Formula, Symmetry, Method, Specific surface energy [J/m²]
orthorhombic Ti₂TcSi₆ (1 0 1) surface, "C222, #21", DFT-r2SCAN, 1.93
orthorhombic ZrRhCu (0 2 1) surface, "Cmcm, #63", DFT-r2SCAN, 1.85